Q: What does HSE06 give for an As vacancy near the interface of pseudomorphic In0.5Ga0.5As on InP(001) (distance into In0.5Ga0.5As from interface 1: 0.8 Å, first coordination shell of 1 Ga and 3 In) (remark: one site in one model; one charge is only metastable; this method missed its lab check; includes rebonding)?
A: The ET,vert(+1→0) − EV(In0.5Ga0.5As) is 0.97 eV, the Franck-Condon relaxation energy in charge state 0 after the vertical transition from +1 is 0.28 eV, the ET,vert(0→+1) − EV(In0.5Ga0.5As) is 0.46 eV, the Franck-Condon relaxation energy in charge state +1 after the vertical transition from 0 is 0.23 eV and the mass-weighted displacement ΔQ between charge states +1 and 0 is 6.1 amu^½ Å.